Computed values

| Crystal | System | Method | Result |
|---|---|---|---|
| GeCl$_{2}$ + SiCl$_{3}$ → GeCl + SiCl$_{4}$ (abstraction, gas phase) | - | ωB97X-D3(BJ) | Si-Cl distance (new bond in the second product) 2.02 Å; Si-Cl Mayer bond order (new bond in the second product) 1.25; Hirshfeld charge on the Si in the second product 0.34 e |
| gas-phase silylation TS for GeCl$_{4}$ + Si$_{2}$Cl$_{6}$ → GeCl$_{3}$SiCl$_{3}$ + SiCl$_{4}$ | S = 0 pathway | ωB97X-D3(BJ) | Si-Cl distance (forming bond) 2.20 Å; Si-Cl Mayer bond order (forming bond) 0.78 |